| Crystal | System | Method | Remark | Stable charge with the Fermi level at the VBM of 4H-SiC [e] | Stable charge with the Fermi level at the CBM of 4H-SiC [e] |
|---|---|---|---|---|---|
| N on C's site with added H near the interface of nitrided SiO2 on the polar faces of 4H-SiC | 3.8 Å inside 4H-SiC at interface 1 with nitrided SiO2 (Si face, (0001)) | r2SCAN meta-GGA | one site in one model; shallow levels aren't counted; its depth differs with its charge | 2 | 0.00 |